DFT results

LAK run on Ag1 Sb2 Ti6 (P-62m) finished: D(E) averaged from about 0.2 eV below to about 0.2 eV above EF = 0.795 states/eV per atom
optB88-vdW run on Al2 C1 Fe2 La2 (C2/m) finished: D(E) averaged from about 0.2 eV below to about 0.2 eV above EF = 0.688 states/eV per atom